Computed values

compound, space group, method, result
C19H15NO2S, P-1, r2SCAN+rVV10, electron density of states mass 8.3 m_e; effective density of conduction states at 300 K 6e+20 per cm³; distance to the next conduction band 0.00 eV; hole mass 4.4 m_e; hole density of states mass 7.1 m_e; effective density of valence states at 300 K 4.8e+20 per cm³
AgMgPt2O6, Cmmm, r2SCAN, electron density of states mass 7.3 m_e; effective density of conduction states at 300 K 4.9e+20 per cm³; distance to the next conduction band of its spin 0.44 eV; hole mass 3.4 m_e; hole density of states mass 3.6 m_e; effective density of valence states at 300 K 1.7e+20 per cm³
monoclinic CrSO₄·3H₂O, Cc, r2SCAN+U, electron density of states mass 15 m_e; effective density of conduction states at 300 K 1.5e+21 per cm³; distance to the next conduction band of its spin 0.00 eV; hole density of states mass 27 m_e; effective density of valence states at 300 K 3.6e+21 per cm³; distance to the next valence band of its spin 0.00 eV
cubic GaLaF₆, Fm3̄m, r2SCAN, electron density of states mass 31 m_e; effective density of conduction states at 300 K 4.3e+21 per cm³; distance to the next conduction band 0.12 eV; hole mass 6.7 m_e; hole density of states mass 24 m_e; effective density of valence states at 300 K 3e+21 per cm³
Pb2O3, P21/c, r2SCAN, electron density of states mass 2.5 m_e; effective density of conduction states at 300 K 9.8e+19 per cm³; distance to the next conduction band 0.74 eV; hole mass 2.2 m_e; hole density of states mass 4.3 m_e; effective density of valence states at 300 K 2.2e+20 per cm³
Rb3Sc3ZrSe8, R-3m, r2SCAN+rVV10, electron density of states mass 0.79 m_e; effective density of conduction states at 300 K 1.8e+19 per cm³; distance to the next conduction band 0.10 eV; hole mass 0.57 m_e; hole density of states mass 1.5 m_e; effective density of valence states at 300 K 4.7e+19 per cm³
rhombohedral CrTlK₂I₆, R3̄, r2SCAN+U+rVV10, electron density of states mass 5.2 m_e; effective density of conduction states at 300 K 2.9e+20 per cm³; distance to the next conduction band of its spin 0.01 eV; hole mass 2.1 m_e; hole density of states mass 2.9 m_e; effective density of valence states at 300 K 1.2e+20 per cm³
monoclinic C₈H₁₀N₄O₂, P2₁/c, r2SCAN+rVV10, electron density of states mass 5.1 m_e; effective density of conduction states at 300 K 2.9e+20 per cm³; distance to the next conduction band 0.00 eV; hole mass 4.6 m_e; hole density of states mass 8.0 m_e; effective density of valence states at 300 K 5.7e+20 per cm³
monoclinic Ag₂Rb₃CsP₂, Pm, r2SCAN+rVV10, electron density of states mass 0.45 m_e; effective density of conduction states at 300 K 7.6e+18 per cm³; distance to the next conduction band 0.43 eV; hole mass 2.8 m_e; hole density of states mass 2.5 m_e; effective density of valence states at 300 K 9.9e+19 per cm³
triclinic C₆H₈FeN₄O₃, P1̄, r2SCAN+rVV10, electron density of states mass 13 m_e; effective density of conduction states at 300 K 1.1e+21 per cm³; distance to the next conduction band 0.06 eV; hole mass 8.9 m_e; hole density of states mass 7.4 m_e; effective density of valence states at 300 K 5.1e+20 per cm³
CeScS3, Pnma, r2SCAN, electron density of states mass 16 m_e; effective density of conduction states at 300 K 1.5e+21 per cm³; distance to the next conduction band of its spin 0.00 eV; hole density of states mass 30 m_e; effective density of valence states at 300 K 4.2e+21 per cm³; distance to the next valence band of its spin 0.00 eV
tetragonal CdK₂RbBr₅, I4/mcm, r2SCAN+rVV10, electron density of states mass 0.46 m_e; effective density of conduction states at 300 K 7.8e+18 per cm³; distance to the next conduction band 1.04 eV; hole mass 3.8 m_e; hole density of states mass 3.0 m_e; effective density of valence states at 300 K 1.3e+20 per cm³
cubic Sn₄Cu₃CaO₁₂, Im3̄, r2SCAN, electron density of states mass 14 m_e; effective density of conduction states at 300 K 1.3e+21 per cm³; distance to the next conduction band of its spin 0.00 eV; distance to the conduction bottom of the other spin 0.02 eV; hole mass 6.0 m_e; hole density of states mass 7.5 m_e
triclinic Mo₄Gd₂O₁₅, P1̄, r2SCAN, electron density of states mass 8.2 m_e; effective density of conduction states at 300 K 5.8e+20 per cm³; distance to the next conduction band of its spin 0.27 eV; hole mass 18 m_e; hole density of states mass 9.1 m_e; effective density of valence states at 300 K 6.8e+20 per cm³
orthorhombic FeNa₅O₄, Pbca, r2SCAN+U, electron density of states mass 0.50 m_e; effective density of conduction states at 300 K 8.8e+18 per cm³; distance to the next conduction band of its spin 0.34 eV; hole mass 23 m_e; hole density of states mass 17 m_e; effective density of valence states at 300 K 1.7e+21 per cm³
rhombohedral TiCeBa₃S₆, R3̄c, r2SCAN+rVV10, electron density of states mass 3.2 m_e; effective density of conduction states at 300 K 1.4e+20 per cm³; distance to the next conduction band of its spin 0.00 eV; distance to the conduction bottom of the other spin 0.04 eV; hole mass 7.2 m_e; hole density of states mass 7.0 m_e
monoclinic AlLaGeO₅, C2/c, r2SCAN, electron density of states mass 0.44 m_e; effective density of conduction states at 300 K 7.2e+18 per cm³; distance to the next conduction band 0.70 eV; hole mass 3.9 m_e; hole density of states mass 6.2 m_e; effective density of valence states at 300 K 3.9e+20 per cm³
orthorhombic dichromium pentoxide, P2₁2₁2₁, r2SCAN+U, electron density of states mass 4.6 m_e; effective density of conduction states at 300 K 2.4e+20 per cm³; distance to the next conduction band of its spin 0.00 eV; distance to the conduction bottom of the other spin 1.10 eV; hole mass 4.8 m_e; hole density of states mass 3.9 m_e
orthorhombic CaTlNaCl₄, Imma, r2SCAN+rVV10, electron density of states mass 3.9 m_e; effective density of conduction states at 300 K 1.9e+20 per cm³; distance to the next conduction band 0.02 eV; hole mass 1.6 m_e; hole density of states mass 5.6 m_e; effective density of valence states at 300 K 3.3e+20 per cm³
Ba2Pd(OH)6, P21/c, r2SCAN, electron density of states mass 9.7 m_e; effective density of conduction states at 300 K 7.6e+20 per cm³; distance to the next conduction band 0.00 eV; hole mass 27 m_e; hole density of states mass 24 m_e; effective density of valence states at 300 K 3e+21 per cm³
hexagonal WMnLa₃O₆S₃, P6₃/m, r2SCAN, electron density of states mass 12 m_e; effective density of conduction states at 300 K 1.1e+21 per cm³; distance to the next conduction band of its spin 0.01 eV; hole mass 15 m_e; hole density of states mass 9.4 m_e; effective density of valence states at 300 K 7.2e+20 per cm³
triclinic RuS₃Cl₈, P1̄, r2SCAN+rVV10, electron density of states mass 3.5 m_e; effective density of conduction states at 300 K 1.7e+20 per cm³; distance to the next conduction band 0.05 eV; hole mass 22 m_e; hole density of states mass 16 m_e; effective density of valence states at 300 K 1.6e+21 per cm³
LiNbO3-type zinc metatitanate, R3c, r2SCAN, electron density of states mass 14 m_e; effective density of conduction states at 300 K 1.3e+21 per cm³; distance to the next conduction band 0.00 eV; hole mass 2.8 m_e; hole density of states mass 4.5 m_e; effective density of valence states at 300 K 2.4e+20 per cm³
trigonal SnK₂As₂O₆, P3̄m1, r2SCAN, electron density of states mass 1.4 m_e; effective density of conduction states at 300 K 4e+19 per cm³; distance to the next conduction band 1.72 eV; hole mass 4.1 m_e; hole density of states mass 11 m_e; effective density of valence states at 300 K 9.5e+20 per cm³